Computed values

When rock-salt ScN [Fm-3m] (+2.4% biaxial strain in the (001) plane) is calculated with PET-OMat-S+D3(BJ) (machine-learned potential), the E_strained − E_unstrained is 17.09 meV per atom and the average in-plane normal stress (+ tensile, − compressive) is 9.598 GPa.
We ran rigid-ion Morse (force field) on the barium strontium zirconium oxide BaSrZr2O6 [No. 38] (+0.5% biaxial strain in the (001) plane) (remark: doubtful) and found that its E_strained − E_unstrained is 0.759 meV per atom and its average in-plane normal stress (+ tensile, − compressive) is 1.655 GPa.
When tetragonal tin monophosphide (-3% biaxial strain in the (001) plane) is calculated with PET-MAD-S 1.6 (machine-learned potential), the E_strained − E_unstrained is 26.93 meV per atom and the average in-plane normal stress (+ tensile, − compressive) is -6.845 GPa.
When galena (PbS) [Fm-3m] (-1% biaxial strain in the (001) plane) is calculated with DFT (LDA), the E_strained − E_unstrained is 2.752 meV per atom and the average in-plane normal stress (+ tensile, − compressive) is -1.863 GPa.
We ran EAM (force field) on intermetallic Mg2AuAg [No. 225] (+3% biaxial strain in the (111) plane) and found that its E_strained − E_unstrained is 18.22 meV per atom and its average in-plane normal stress (+ tensile, − compressive) is 4.718 GPa.
When Cd7S5Se2 [R3m] (-4.5% biaxial strain in the (0001) plane, other dimensions held) is calculated with Stillinger-Weber (force field), the E_strained − E_unstrained is 50.46 meV per atom and the average in-plane normal stress (+ tensile, − compressive) is -7.513 GPa.
We ran PET-OMat-S+D3(BJ) (machine-learned potential) on CsKH2F4 [I422] (+2.4% biaxial strain in the (001) plane) and found that its E_strained − E_unstrained is 2.886 meV per atom and its average in-plane normal stress (+ tensile, − compressive) is 1.146 GPa.
When Sn2GeSi [No. 160] (-1.2% uniaxial strain along [11-20]) is calculated with GFN1-xTB (tight binding), the E_strained − E_unstrained is 0.334 meV per atom and the uniaxial stress (tension positive) is -0.366 GPa.
When the zirconium titanium oxide ZrTi3O8 [No. 8] (+1% uniaxial strain along [100]) is calculated with PW91, the E_strained − E_unstrained is 0.349 meV per atom and the uniaxial stress (tension positive) is 0.874 GPa.
We ran PET-OMat-S (machine-learned potential) on germanium oxide [No. 15] (-0.8% biaxial strain in the (001) plane) and found that its E_strained − E_unstrained is 0.472 meV per atom and its average in-plane normal stress (+ tensile, − compressive) is -0.582 GPa.
When the magnesium zinc oxide Mg2Zn3O5 [No. 8] (-1.5% biaxial strain in the (001) plane) is calculated with DFT-PBE, the E_strained − E_unstrained is 2.647 meV per atom and the average in-plane normal stress (+ tensile, − compressive) is -2.206 GPa.
We ran DFT (LDA) on CsCaI2Br [No. 47] (+1% biaxial strain in the (001) plane) and found that its E_strained − E_unstrained is 1.112 meV per atom and its average in-plane normal stress (+ tensile, − compressive) is 0.477 GPa.
We ran DFT-PBEsol on rock-salt barium selenide [No. 225] (-0.75% biaxial strain in the (001) plane) and found that its E_strained − E_unstrained is 1.369 meV per atom and its average in-plane normal stress (+ tensile, − compressive) is -0.814 GPa.
When B20 cobalt monosilicide [No. 198] (-3% uniaxial strain along [110]) is calculated with DFT-PBEsol, the E_strained − E_unstrained is 10.50 meV per atom.
When the lead ruthenium oxide PbRu3O8 [No. 12] (-2% uniaxial strain along [001]) is calculated with GFN1-xTB (tight binding), the E_strained − E_unstrained is 1.675 meV per atom and the uniaxial stress (tension positive) is -1.616 GPa.
When the gallium aluminum arsenide GaAlAs2 [No. 8] (-0.8% biaxial strain in the (100) plane) is calculated with PET-MAD-S 1.6 (machine-learned potential), the E_strained − E_unstrained is 1.443 meV per atom and the average in-plane normal stress (+ tensile, − compressive) is -1.292 GPa.
When an ultrathin sheet of arsenic (+1% biaxial strain in its plane) is calculated with MS2 (remark: doubtful: it relaxed to a cell whose proportions differ from the given one's by over 8%), the E_strained − E_unstrained is 1.861 meV per atom and the avg. in-plane σ_2D (tension > 0) is 0.660 N/m.
When Sb3As [No. 166] (+3% biaxial strain in the (0001) plane, other dimensions held) is calculated with DFT-PBE, the E_strained − E_unstrained is 18.42 meV per atom and the average in-plane normal stress (+ tensile, − compressive) is 3.093 GPa.
We ran rigid-ion Morse (force field) on zirconium titanate [No. 65] (+1.5% shear strain between [100] and [001]) and found that its E_strained − E_unstrained is 1.662 meV per atom and its shear stress is 3.065 GPa.
When the zirconium palladium sulfide ZrPdS4 [No. 10] (+2.4% biaxial strain in the (100) plane, other dimensions held) is calculated with rVV10, the E_strained − E_unstrained is 10.45 meV per atom and the average in-plane normal stress (+ tensile, − compressive) is 3.180 GPa.
We ran PET-OMAD-S (machine-learned potential) on In3Al3PAs5 [No. 156] (+3% biaxial strain in the (0001) plane) and found that its E_strained − E_unstrained is 17.03 meV per atom and its average in-plane normal stress (+ tensile, − compressive) is 3.486 GPa.
We ran DFT-PBEsol on α-Si3N4 [P31c] (+1.5% uniaxial strain along [1-100], other dimensions held) and found that its E_strained − E_unstrained is 2.740 meV per atom and its uniaxial stress (tension positive) is 5.887 GPa.
When WSSe [No. 160] (+0.75% biaxial strain in the (0001) plane) is calculated with GFN1-xTB (tight binding), the E_strained − E_unstrained is 1.374 meV per atom and the average in-plane normal stress (+ tensile, − compressive) is 1.641 GPa.
When a sheet of SnO (-0.5% uniaxial strain along a shortest lattice vector) is calculated with DFT-PBEsol, the E_strained − E_unstrained is -0.023 meV per atom and the uniaxial membrane stress (negative in compression) is 0.091 N/m.